GGA-PBEsol gives the (001) surface of RbFeS2 in C2/c, #15 (4.8 Å slab) (remark: doubtful: the gap is so narrow that the bands may be crossed or inverted) a calculated bandgap of 0.09 eV.